AlBP2 (space group P3m1), (11-20) surface, 10.5 Å film; PBE; electron affinity χ: 4.10 eV
RbKS₃ (space group No. 36), (100) facet, 7.4 Å thin film; PBEsol; electron affinity χ: 2.90 eV
4H-SnS2 (space group P63mc), sheet, 4 layers; PBE0@PBE (remark: doubtful); electron affinity χ: 4.79 eV [measured: SnS2 (P-3m1): electron affinity = 4.16 eV (single crystal, 300 K, slight surface contamination, possible band bending, XPS and IPES)]
In3P2Sb (space group I-4m2), (100) surface, 6.5 Å film; PBE; electron affinity χ: 4.45 eV